Crystal, Space group, System, Theory, Remark, Result
ScAl, Pm-3m, "free-standing [100] NW (diameter 1.52 nm), Al16Sc16 per period, 32 atoms in total", PBEsol on rescaled r²SCAN geometries, not checked against measurements, excess energy over the bulk crystal (0 K) 0.510 eV/atom; excess energy per nominal surface area (0 K) 1.65 J/m²
reaction Al(CH3)* → Al* + CH3* on Al/Rh-terminated RhAl(110) precovered with 4.0 Cl per nm², -, cell cross-section 1.01 nm^2, RPBE//rev-vdW-DF2, "the layer rearranges into a higher form than its reference, and a lower one may exist; an adsorbed state may be short-lived; the barrier may be too high, as the path starts above the reactants' lowest state", reverse activation barrier from the separately adsorbed products 0.46 eV
Al2O3 on Si(001), -, Si atom (bonded to 2 O at 1.70 to 1.72 Å and 2 Si at 2.34 to 2.36 Å; 4.4 Å from the defect's centre; 0.6 Å into the Si from the interface) at interstitial H (charge +1; 1.5 Å into the amorphous Al2O3 from the interface) in a stack, DFT-HSE06, one small model of the interface, intrinsic-atomic-orbital (IAO) charge of Si (ground state) 0.94 e
amorphous oxide with a metal composition of In:Ga:Zn = 2:3:1, -, "In atom (bonded to 5 O and 1 H; to 5 O without the defect; 2.01 Å from the defect) at an O vacancy holding one H (charge -1; as H on metal; the missing O was bonded to 1 In and 2 Ga; nearest metals In at 1.8 Å, Ga at 1.8 Å, Ga at 2.4 Å, Zn at 2.8 Å and In at 2.9 Å)", DFT-r2SCAN, "such values missed their lab check, which had only other elements; a learned potential made the glass; metals trap two of the electrons, and in HSE06 such forms are almost never as stable as charge +1", quadrupole coupling C_Q of ¹¹⁵In 112 MHz; field-gradient asymmetry η 0.51
wurtzite AlN, -, "vacancy–Hf defect pair (VN–HfAl), spin-polarized, total moment 1 μB at charge state -1 and 0 μB at charge state -2", DFT-r2SCAN, such energies were too low in their lab check, vertical photoionization energy (electron release from charge -2) 1.21 eV; vertical emission energy if radiative (hole capture at charge -2) 3.70 eV
zinc-blende GaAs, F-43m, "Rh on the Ga site (RhGa), spin-polarized, total moment 2 μB at charge state 0 and 3 μB at charge state -1", HISS, the spin is unsure, mass-weighted displacement ΔQ between the charge states (0/-1) 2.46 amu^½ Å; largest displacement of an atom between the charge states (0/-1) 0.11 Å
Ta(CH3O)4(HCHO) + CH4 abstraction channel of the gas-phase Ta(CH3O)5 + CH3 reaction, -, -, transition-state theory with Eckart tunneling on ωB97M-V//ωB97X-D3(BJ), not checked against measurements, "log10 of the reaction probability per collision (100 °C, high-pressure limit) -9.4; log10 of the reaction probability per collision (200 °C, high-pressure limit) -8.6; log10 of the reaction probability per collision (300 °C, high-pressure limit) -7.9; log10 of the reaction probability per collision (400 °C, high-pressure limit) -7.4"
the transition state of the gas-phase reaction MoO2Br2 + Si(OH)3(Si(OH)3) → MoO2(Si(OH)3)Br + SiBr(OH)3, -, "singlet path; second reactant: a molecular model of an oxygen vacancy, which is an Si-Si bond; surface modeled: silica", ωB97X-V, "another of the model's groups binds in the highest saddle, which may lie too low", Si-Br distance (forming bond) 2.66 Å; Si-Br Mayer bond order (forming bond) 0.42
antipolar Pbca phase of ZrO2 with La substituted on 12.5% of the cation sites and 3.12% of the O sites vacant for charge compensation, -, "+2% biaxial strain relative to the polar phase's (111) plane, lowest-energy orientation for this phase, one Zr28La4O62 SQS cell", DFT-PBEsol, not checked against measurements, energy relative to the monoclinic film -18.6 meV per formula unit
amorphous ternary oxide containing indium and gallium in a mole ratio of 1 to 5, -, "Ga atom (bonded to 5 O; to 4 O without the defect; 2.69 Å from the defect) at interstitial H (charge -1; as a hydroxyl; nearest metals Ga at 2.3 Å, Ga at 2.5 Å, Ga at 2.6 Å, Ga at 2.7 Å and Ga at 2.7 Å)", LAK on r²SCAN geometries, "such values missed their lab check; a learned potential made the glass; metals trap two of the electrons, and in HSE06 such forms are almost never as stable as charge +1; includes a lasting rearrangement of the glass", quadrupole coupling C_Q of ⁷¹Ga -23.7 MHz
IrO2, P42/mnm, "S_i migration, parallel to [001], the direction of highest diffusivity, in 1 bar H2S + 1 bar H2, treated as a dilute solid solution with no compound phases, at equilibrium S replaces one O and pushes it off its site", r²SCAN+rVV10 + harmonic transition-state theory on rescaled r²SCAN geometries and vibrations, not checked against measurements, log10 of the permeability in atoms/(m s) (100 °C) -56.9; log10 of the permeability in atoms/(m s) (400 °C) -22.8; log10 of the permeability in atoms/(m s) (800 °C) -6.9
HfO2, Pca21, "Mg–Mg defect pair (MgHf–MgHf), charge -1, spin 1/2, about C1 symmetry, nucleus: Mg with 7 O at 1.95 to 2.35 Å, part of the defect, 2.06 Å from the atom with the most spin", r²SCAN on HSE06 geometries, this charge is never the stable one; the electron may be partly the host's own, net spin on the atom (in its Voronoi cell) -0.002 electrons
WF6 adsorbed on GaN(0001) with 3/4 ML Cl (three Cl per four top Ga atoms), -, "adsorbed as the whole molecule, 0.95 per square nanometre", r²SCAN+rVV10, the slab has an unscreened polarization field, net Bader charge on the adsorbate -0.02 e; vacuum level shift on adsorption -0.03 eV
iron atom replacing platinum in a free-standing 1T-PtS2 monolayer, -, -, rev-vdW-DF2, "a lower bound, as the guest's own compounds aren't counted; not checked against measurements", "formation energy when neutral (Pt-rich, with Fe from bcc Fe) 0.55 eV; formation energy when neutral (S-rich, with Fe from bcc Fe) -0.45 eV"
alpha-Al2O3, R-3c, "La on Al's site next to interstitial O, charge +1, spin 1/2, about C1 symmetry, nucleus: O with 4 Al at 1.82 to 1.99 Å, 2.96 Å from the atom with the most spin", DD-PBE0 on HSE06 geometries, -, isotropic ¹⁷O hyperfine coupling a -2.51 MHz; axial ¹⁷O hyperfine coupling b (A∥ = a + 2b) -1.78 MHz; quadrupole coupling eQVzz/h of ¹⁷O 2.69 MHz; net spin on the atom (in its Voronoi cell) 0.007 electrons
Al(CH3)I2 adsorbed on η2-CuAl(001) terminated by Al and Cu (axes b < c < a), -, -, r²SCAN+rVV10//rev-vdW-DF2, the same calculation in rev-vdW-DF2 missed its lab check, "adsorption energy (negative if bound) -2.39 eV; formation energy (against Al(s), CH4(g), HI(g) and H2(g)) -3.71 eV"
diamond cubic Si, Fd-3m, "Si–Au defect pair (Si_i–Au_Si), spin magnetic moments of 1 and 0 μB in charge states 0 and -1, respectively, metastable in charge state 0", DD-r²SCAN, "it has rearranged away from the named sites; one charge is never the lowest (negative U); other motions may carry the capture; the carrier changes its orbital on the way; one vibration describes it poorly; such barriers missed their lab check, and real ones can be far lower", Marcus capture barrier (hole capture at charge -1) 0.04 eV
the gas-phase abstraction TaBr5 + GeH3 → TaBr4 + GeH3Br, -, -, r²SCAN-D4//ωB97X-D3(BJ), the same calculation in ωB97M-V missed its lab check on transition metals' reaction enthalpies; strong spin-orbit coupling is left out, reaction enthalpy at 298 K -62.0 kJ/mol
V_O–F complex near the a-HfO2/a-In3GaZn2O8 interface, -, 0.5 angstroms inside the In3GaZn2O8 (amorphous) from interface 1, DFT-HSE06, one site in one model; a lower structure may be missing; not checked against measurements, binding energy (positive if bound) relative to interstitial F 5.4 Å into the amorphous In3GaZn2O8 (Fermi level at the VBM of amorphous In3GaZn2O8) 3.26 eV; binding energy (positive if bound) relative to interstitial F 5.4 Å into the amorphous In3GaZn2O8 (Fermi level at mid-gap of amorphous In3GaZn2O8) 3.26 eV
the aqueous cleavage of the Si-Si bond of Si(SiH3)F2-SiH3 (a cluster model of silicon) by HF2⁻, -, "1 further explicit water, etchant at 1 mol/L, associative path", ωB97M-V/SMD//B3LYP-D4, "this method missed its lab check; no saddle was found, so a constrained structure stands in for it; with so few waters the separated reactants lie too high, so the etchant seems too reactive", electronic energy of the first transition state relative to the separated reactants (Si-F forms and H transfer) -26.3 kJ/mol
monoclinic HfO2(001) between TaN(001) electrodes, -, Ta atom (bonded to 1 O at 2.02 Å and 5 N at 2.06 to 2.22 Å; bonded to the added O; 2.3 Å into the electrode from the electrode's outer plane) at interstitial O (3.4 Å into the electrode from the electrode's outer plane) in a stack, LAK ΔSCF on r²SCAN geometries, "atoms' shifts narrowly missed their lab check; one small model of the interface; the stack has a lower, rebuilt form; includes a wider rearrangement of the stack", core-level Ta 4f binding-energy shift (relative to the same atom without the defect) 0.77 eV
V_O–N complex near the a-SiO2/a-InGaZnO4 interface, -, 1.2 angstroms inside the InGaZnO4 (amorphous) from interface 2, TASK, one site in one model; the glass itself may hold the carrier; the defect moves or rebonds away from this site; an unsure charge correction; the same calculation in HSE06 missed its lab check, transition level above valence band of amorphous InGaZnO4 (+4/-1) 0.64 eV
arsenic at the Σ11 (332)[1-10] symmetric tilt boundary of body-centered cubic Mo, -, "Mo substitutional site, 0.7 Å off the boundary plane, 1 solute/0.93 nm²", DFT-r2SCAN, this method missed its lab check, segregation energy from a substitutional site in bulk Mo (negative if bound) -0.98 eV
amorphous Ga-Zn oxide (Ga:Zn = 2:1), -, "O atom (bonded to 1 Ga and 3 Zn; to 1 Ga and 2 Zn without the defect; 3.58 Å from the defect) at an O vacancy (charge +2; the missing O was bonded to 2 Ga and 1 Zn; nearest metals Ga at 2.3 Å, Zn at 2.3 Å, Ga at 2.4 Å, Ga at 3.1 Å and Ga at 3.4 Å)", LAK on r²SCAN geometries, such values missed their lab check; a learned potential made the glass, quadrupole coupling C_Q of ¹⁷O 3.24 MHz